Within PBE0-D3(BJ) on r²SCAN+rVV10 geometries, the reaction Si-H + HCl → Si-Cl + H2 of one molecule with one Si-H bond in hydrogenated amorphous silicon, with 10% H (modelled as H12Si108) (at one 1.49 Å bond picked as typical, with the attacked Si bonded to 2 H and 2 Si, and the leaving H to 1 Si) (remark: the same calculation in r2SCAN+rVV10 missed its lab check on reaction energies; a learned potential made the glass; some cells of the glass have a lower form) is found to have a ΔE_rxn (vs. free molecule + empty glass, by-product removed to the gas phase, negative = favourable) of -0.25 eV. Within transition-state theory on PBEsol, an adsorbed Ta monomer on Au(111) stretched biaxially by 1.5% (remark: not checked against measurements; the adatom is metastable, as it's lower once it enters or rearranges the surface; the prefactor is assumed, and may be tenfold off; only a scale, as the barrier is under 3 kT) is found to have a hop frequency per pathway in the easiest direction at 400 °C of 8.2e+11 s⁻¹.